compound	symmetry	system	method	result
Rb₄SSe	P4/mmm, tetragonal	neutral Vac_S, 48-atom cell, chemical potentials of the pure elements	r2SCAN	formation energy 4.19 eV
In2AsSb	I-42d	(110) surface, 13.4 Å film	PET-OMAD-S (machine-learned potential)	surface energy 0.46 J/m2